DFT-PBE gives the cesium cadmium antimonide Cs$_4$CdSb$_2$ (R$\bar{3}$m) a net spin moment of 0.0 Bohr magnetons per atom.